Calculated properties

* orthorhombic AlNbCl8 (Cmcm), Si dopant on an Al site (SiAl): the study of a defect in HSE06 (with r²SCAN+rVV10's lattice and size correction) deepest defect energy level above the VBM or below the CBM, whichever is closer (DFT-HSE06) 0.96 eV, dopant donor level below the CBM (HSE06) 0.96 eV
* tetragonal Y4AsSe3 (I4/mmm): r²SCAN+rVV10 enthalpy of formation -2.03 eV/atom